DFT results

We ran PBEsol on Bi$_{16}$Te$_{23}$ [C2/m] and found that its magnetic moment is 0.00 μB/atom. When Heusler Fe2TiSn [Fm-3m] is calculated with r2SCAN+rVV10, the magnetic moment is 0.00 μB/atom. We ran HSE06 on KSbS$_{2}$ [R$\bar{3}$] and found that its magnetic moment is 0.00 μB/atom. We ran r2SCAN on Dy$_{6}$H [P$\bar{3}$1m] (remark: 4f moments left out; the magnetic order is undecided) and found that its magnetic moment is 0.45 μB/atom. We ran r2SCAN on ZrFeCo [Imma] and found that its magnetic moment is 0.93 μB/atom. We ran HSE06 on Ag$_{2}$AlBSe$_{4}$ [I$\bar{4}$] and found that its magnetic moment is 0.00 μB/atom. We ran r2SCAN+rVV10 on LaLuSe$_{3}$ [Cmcm] and found that its magnetic moment is 0.00 μB/atom. We ran PBE0 on Cs$_{2}$NaGaF$_{6}$ [Fm$\bar{3}$m] and found that its magnetic moment is 0.00 μB/atom.